According to GFN1-xTB (tight binding), an ultrathin sheet of NbSe2 (+0.5% biaxial strain in its plane) (remark: without LO-TO splitting) has an ω_max(Γ) of 262 cm^-1.
According to MACE-MPA-0 (machine-learned potential), TiPt7Si8 (No. 6) (remark: without LO-TO splitting) has an ω_max(Γ) of 364 cm^-1.